Simulation summary

| Crystal | Functional | Remark | Mass density [g/cm3] |
|---|---|---|---|
| amorphous Zr77Zn13Nb5Te5 oxide | r²SCAN+rVV10 | a learned potential made the glass | 5.43 |